PtNi₅Ti₂ in C2/m
functional: r²SCAN
E_f: -0.55 eV per atom